Calculated properties

At the GGA-PBEsol level, a single Mo adatom on Ti(0001) under 3% of biaxial tension (remark: the same calculation in r2SCAN+rVV10 missed its lab check on metal adatoms; functionals disagree on its spin) shows an adsorption energy referenced to the isolated gas-phase atom (negative if bound) of -5.572 eV.
According to GGA-PBEsol, a single W adatom at an A step (with a square microfacet) of Zr(0001) (remark: the adatom is metastable, as it's lower once it enters or rearranges the surface) has a nearest-neighbour distance to Zr at the foot of the step of 2.58 Å and an absolute value of the Hirshfeld magnetic moment at the step's foot of 0.00 Bohr magnetons.
At the LAK with a full core hole on r2SCAN geometries level, an O atom (neighbours In at 2.04 Å (which has 5 O), In at 2.07 Å (4 O), In at 2.25 Å (4 O); 3.54 Å from the defect) at an O vacancy (charge 0; the missing O was bonded to 2 In and 1 Ga; nearest metals In at 1.8 Å, In at 2.3 Å, Ga at 2.6 Å, Ga at 3.0 Å and Ga at 3.3 Å) in amorphous In-Ga-Zn-O (In:Ga:Zn = 3:2:1) (broadening = 1 eV, energy calibrated to expt. ZnO peak) (remark: not checked against measurements; a learned potential made the glass; it may ionize in a larger cell) shows a maximum cross-section σ_max of the 1st of 4 O K-edge absorption peaks of 0.72 Mb, an O K-edge absorption cross section at the 2nd of 4 peaks of 0.78 Mb, an O K-edge XAS peak height (absolute cross section, 3rd of 4 peaks) of 0.39 Mb and a σ_peak (O K-edge, peak 4 of 4) of 0.42 Mb.
At the r2SCAN meta-GGA level, the carbon–carbon complex (C(Si)–C(Si)) in β-Si3N4 (total magnetic moment 1 μB for q = -1 and 0 μB for q = -2, metastable configuration at q = -2) (remark: one charge is never the lowest (negative U); this method missed its lab check) shows a transition level ε(2-/-) measured from the VBM of 3.92 eV and a transition level ε(2-/-) measured down from the CBM of 1.07 eV.
At the PBEsol on HSE06 geometries level, the vacancy–lanthanum complex (V(O)–La(Al)) in alpha-Al2O3 (q = -1, S = 1/2, approximately C1 symmetry) shows a N↑ − N↓ summed over all Al atoms of 0.40 electrons, a N↑ − N↓ summed over all La atoms of 0.34 electrons and a N↑ − N↓ summed over all O atoms of 0.26 electrons.
According to r2SCAN+rVV10, the reaction AsH2C(CH3)3(g) → AsHC(CH3)3* + H* (dissociative adsorption; AsHC(CH3)3 goes to the Ga atom and H to the As atom) at two bonded surface atoms (bare Ga and bare As) on clean GaAs(110) (1.35 nm² cell) has an As-Ga bond length of the newly formed bond in the product of 2.45 Å and a H-As bond length of the newly formed bond in the product of 1.51 Å.
At the G0W0@ωB97X-D3(BJ)//ωB97X-D3(BJ) level, gaseous BH2(OtBu) (name: (tert-butoxy)borane) shows a BE of occupied level 7 (levels counted from the highest, degeneracies grouped) of 13.9 eV, a BE of occupied level 8 (levels counted from the highest, degeneracies grouped) of 14.5 eV, a BE of occupied level 9 (levels counted from the highest, degeneracies grouped) of 15.4 eV, a BE of occupied level 10 (levels counted from the highest, degeneracies grouped) of 15.8 eV, a BE of occupied level 11 (levels counted from the highest, degeneracies grouped) of 16.4 eV and a BE of occupied level 12 (levels counted from the highest, degeneracies grouped) of 17.1 eV.
At the rev-vdW-DF2 level, the band of the Ir-H stretch of IrH bonded to 9 Ir (2 modes per cell) at the reacting site after the step H2 → H* + H* (H2 dissociates at a bond to H) on clean (111) surface of iridium (cell covering 1.0 square nanometres) (remark: not checked against measurements; the product may have lower forms) shows an absolute IR intensity A per cell (E-field perpendicular to the surface) of 0.1 km/mol.
According to LAK on r2SCAN geometries, a Zn atom (bonded to 4 O at 1.87 to 2.01 Å) in amorphous In-Ga-Zn-O (In:Ga:Zn = 2:1:3) (undefected host, quenched structure no. 7) (remark: such values missed their lab check; a learned potential made the glass; the sign means little, as η is near 1) has a C_Q (e²qQ/h) of ⁶⁷Zn of 15.2 MHz.
According to r2SCAN with semicore states, an O atom (bonded to 1 In, 2 Ga and 1 Zn at 1.86 to 2.50 Å) in amorphous In-Ga-Zn-O (In:Ga:Zn = 3:1:1) (undefected host, quenched structure no. 8) (remark: such values missed their lab check; a learned potential made the glass) has a ¹⁷O C_Q of 2.76 MHz.
According to r2SCAN meta-GGA, a gallium dangling bond bonded to three N with Si substituted for the gallium atom, near the interface of SiO2 on the polar faces of Al0.25Ga0.75N (in Al0.25Ga0.75N, 0.5 Å from the metal-polar Al0.25Ga0.75N(0001)/SiO2 interface (no. 1)) (remark: one site in one model; not checked against measurements) has a passivation reaction energy (negative if exothermic) exchanging atoms with Si and α-Ga (Fermi level at mid-gap of Al0.25Ga0.75N) of 0.24 eV.
At the LAK on r2SCAN geometries level, an O atom (bonded to 1 In and 2 Ga; 3.20 Å from the defect) at interstitial H (charge +1; as a hydroxyl; nearest metals Ga at 2.4 Å, Ga at 2.5 Å, Ga at 2.6 Å, In at 2.8 Å and Ga at 2.8 Å) in amorphous In-Ga oxide (In:Ga = 1:5) (remark: such values missed their lab check; a learned potential made the glass) shows a ¹⁷O C_Q of 4.75 MHz.
At the ωB97M-V//ωB97X-D3(BJ) level, the gas-phase dissociation Mn(CF3)(CO)5⁻ (in loosely held pieces) → Mn(CO)5 + CF3⁻ (remark: not checked against measurements) shows a dissociation energy at 0 K of 1.84 eV.
According to DD-r2SCAN + one-dimensional multiphonon theory with HSE06 coupling, the vacancy–tin complex (V(Ga)–Sn(Ga)) in ZnGaInO4 in P2/m (ordered-cation model, N↑ − N↓ equivalent to 2 μB at q = 0 and 1 μB at q = -1) (remark: one charge is never the lowest (negative U); the spin is unsure; from an extrapolated curve; such values missed their lab check badly, and real capture can be far faster) has a direct nonradiative multiphonon electron capture cross section at T = 300 K, initial charge state 0 of 5.1e-18 cm².
At the r2SCAN meta-GGA level, an O atom (bonded to 1 In and 2 Ga; 3.24 Å from the defect) at an O vacancy (charge 0; the missing O was bonded to 2 In, 1 Ga and 1 Zn; nearest metals In at 1.7 Å, In at 1.9 Å, Zn at 2.6 Å, Ga at 3.2 Å and Ga at 3.3 Å) in amorphous In-Ga-Zn-O (In:Ga:Zn = 5:1:3) (remark: not checked against measurements; a learned potential made the glass; with the core hole its sign may differ) shows an initial-state oxygen 1s core-electron binding energy minus its mean value in the film without defects of 0.67 eV and a change in the atom's initial-state O 1s binding energy on introducing the defect of 0.07 eV.
At the r2SCAN ΔSCF on r2SCAN+rVV10 geometries level, a C atom (bonded to H, O and C, and to O of the surface) of intact adsorbed MeCHO on hydroxylated monoclinic ZrO2(-111), with 4.5 bridging OH per nm² (coverage 0.75 per nm²) (remark: its lab check passed, but had no case like this; a bond of the surface opens) shows an EB(C 1s) (adsorbate-free surface E_vac = 0, calibrated to one experimental line) of 292.50 eV.